First-principles data

crystal & case & method & remark & result \\
\hline
GaN(0001) surface with Cl at three-quarter coverage with respect to the top Ga layer & one impact of a neutral 15 eV Ar atom, perpendicular impact 0.1 Å from the topmost atom (Cl), trajectory 0.13 Å from Cl at +2.1 Å relative to the top and 0.40 Å from Ga at the top, substrate T = 0 K, depth referenced to the highest host atom, negative values above it & r2SCAN molecular dynamics & one trajectory, not a mean & depth of the projectile at t = 76.6 fs -4.25 angstrom; depth of the projectile at t = 95.7 fs -4.81 angstrom; depth of the projectile at t = 115.4 fs -5.37 angstrom \\
one-layer-thick 2D WSe2 & one impact of a neutral 25 eV H atom, incidence angle 0°, b = 0.51 Å from the topmost Se and b = 1.48 Å from W 1.7 Å below the top, T_slab = 0 K, depth below the uppermost host atom, negative above & r2SCAN molecular dynamics & the pseudopotentials make the closest collision's repulsion too low; one trajectory, not a mean & depth of the projectile at t = 15.5 fs -2.97 angstrom \\
F-bearing amorphous SiO2, rearranged & one impact of a neutral 50 eV Ar atom, incident at 30° from the normal, on a line that passes 1.22 Å from F at the top and 0.88 Å from O 3.1 Å below the top, slab at 0 K, depths below the host's highest atom, negative above it & r2SCAN molecular dynamics & one trajectory, not a mean; a learned potential made the glass & depth of the projectile at t = 0.8 fs -3.09 angstrom; depth of the projectile at t = 5 fs -2.53 angstrom; depth of the projectile at t = 9.2 fs -1.97 angstrom; depth of the projectile at t = 13.5 fs -1.42 angstrom; depth of the projectile at t = 18.2 fs -0.91 angstrom; depth of the projectile at t = 23 fs -0.46 angstrom \\
Mo(110), with half a layer of O in threefold hollows (2×1) & one impact of a neutral 50 eV Ar atom, incident at 30° from the normal, on a line that passes 0.18 Å from Mo at the top and 1.82 Å from O 1.1 Å above the top, slab at 0 K, depths below the host's highest atom, negative above it & r2SCAN molecular dynamics & one trajectory, not a mean & depth of the projectile at t = 24.7 fs -1.14 angstrom; depth of the projectile at t = 35.4 fs -1.54 angstrom; depth of the projectile at t = 45.3 fs -2.19 angstrom; depth of the projectile at t = 54 fs -2.78 angstrom; depth of the projectile at t = 62.6 fs -3.37 angstrom; depth of the projectile at t = 71.2 fs -3.96 angstrom \\
adsorbate-free Si0.5Ge0.5(100) with p(2×2) dimer buckling & one impact of a neutral 50 eV Ar atom, normal incidence, aimed at a point 0.1 Å from the middle of the widest gap between the top atoms, trajectory passing 0.51 Å from a Ge atom 2.9 Å below the top and 1.52 Å from a Ge atom 4.3 Å below the top, slab at 0 K, depth measured down from the host's highest atom, negative above it & r2SCAN molecular dynamics & the slab is thin for this impact; one trajectory, not a mean & depth of the projectile at t = 0.8 fs -2.12 angstrom; depth of the projectile at t = 5 fs -1.47 angstrom; depth of the projectile at t = 9.2 fs -0.82 angstrom; depth of the projectile at t = 13.4 fs -0.17 angstrom; depth of the projectile at t = 17.7 fs 0.48 angstrom; depth of the projectile at t = 22.2 fs 1.12 angstrom \\
free monolayer of h-BN & one impact of a neutral 15 eV Ar atom, incident along the normal, aimed at a point 0.1 Å from the highest B atom, on a line that passes 0.10 Å from B at the top and 1.38 Å from N at the top, slab at 0 K, depths below the host's highest atom, negative above it & r2SCAN molecular dynamics & one trajectory, not a mean & depth of the projectile at t = 1.3 fs -3.49 angstrom; depth of the projectile at t = 8.9 fs -2.84 angstrom; depth of the projectile at t = 16.6 fs -2.20 angstrom; depth of the projectile at t = 26.2 fs -1.50 angstrom; depth of the projectile at t = 29.8 fs -1.32 angstrom; depth of the projectile at t = 61.9 fs -1.39 angstrom \\
initially bare W(110) after adding 14.2 O per nm² & one impact of a neutral 15 eV Ar atom, perpendicular impact 0.1 Å from the topmost atom (O), trajectory 0.11 Å from O at +1.2 Å relative to the top and 1.60 Å from W at the top, substrate T = 0 K, depth referenced to the highest host atom, negative values above it & r2SCAN molecular dynamics & one trajectory, not a mean & depth of the projectile at t = 91.1 fs -2.79 angstrom; depth of the projectile at t = 105.8 fs -3.42 angstrom; depth of the projectile at t = 120.4 fs -4.05 angstrom \\
rearranged amorphous Si3N4 with F and NH & one impact of a neutral 50 eV Ar atom, incidence angle 30° to the normal, impact parameters 1.59 Å (H, 1.0 Å below the top) and 1.66 Å (N, 1.8 Å below the top), 0 K, depth zero at the highest host atom, positive inward, negative outward & r2SCAN molecular dynamics & the slab is thin for this impact; one trajectory, not a mean; a learned potential made the glass & depth of the projectile at t = 0.8 fs -1.99 angstrom; depth of the projectile at t = 5 fs -1.43 angstrom; depth of the projectile at t = 9.2 fs -0.86 angstrom; depth of the projectile at t = 13.4 fs -0.31 angstrom; depth of the projectile at t = 17.8 fs 0.24 angstrom; depth of the projectile at t = 22.4 fs 0.75 angstrom \\
adsorbate-free Cu(111) & one impact of a neutral 5 eV Cl atom, normal incidence, impact parameters 0.71 and 1.90 Å to two top-layer Cu atoms, slab at 0 K, depth measured from the topmost host atom, positive inward & r2SCAN molecular dynamics & one trajectory, not a mean & depth of the projectile at t = 1.3 fs -3.22 angstrom; depth of the projectile at t = 11.4 fs -2.59 angstrom; depth of the projectile at t = 21 fs -1.96 angstrom; depth of the projectile at t = 31.9 fs -1.36 angstrom; depth of the projectile at t = 34.1 fs -1.31 angstrom; depth of the projectile at t = 53.8 fs -1.41 angstrom \\
F-Si(100)(2×1) with one Si-F bond on each dimer atom & one impact of a neutral 15 eV Ar atom, normal incidence, aimed at a point 0.1 Å from the middle of the widest gap between the top atoms, trajectory passing 1.89 Å from a Si atom 1.2 Å below the top and 0.15 Å from a Si atom 2.5 Å below the top, slab at 0 K, depth measured down from the host's highest atom, negative above it & r2SCAN molecular dynamics & one trajectory, not a mean & depth of the projectile at t = 49.1 fs 0.47 angstrom; depth of the projectile at t = 53.9 fs 0.71 angstrom; depth of the projectile at t = 155.6 fs 0.88 angstrom; depth of the projectile at t = 281.6 fs 0.15 angstrom; depth of the projectile at t = 386.6 fs -1.75 angstrom; depth of the projectile at t = 476.6 fs -3.64 angstrom \\
hydroxylated m-HfO2(-111) (2.3 terminal + 2.3 bridging OH nm⁻²) & one impact of a neutral 25 eV Ar atom, straight down the normal, aimed 0.89 Å off the O atom sitting 1.8 Å below the top and 1.97 Å off the O atom sitting 1.3 Å below the top, slab at 0 K, depth measured downward from the host's highest atom, negative above & r2SCAN molecular dynamics & one trajectory, not a mean & depth of the projectile at t = 1.2 fs -2.23 angstrom; depth of the projectile at t = 7.1 fs -1.58 angstrom; depth of the projectile at t = 13 fs -0.93 angstrom; depth of the projectile at t = 18.9 fs -0.28 angstrom; depth of the projectile at t = 26.3 fs 0.44 angstrom; depth of the projectile at t = 33.4 fs 0.90 angstrom \\